## cubic diamond (carbon), erbium substitutional, defect charge of -1
GGA-PBEsol results
remark: from a small supercell, whose images affect the defect strongly
erbium–carbon distance for the 4 closest carbon neighbors: 1.97 angstrom
harmonic erbium–carbon stretch constant for the 4 closest carbon atoms: 33.3 eV/Å²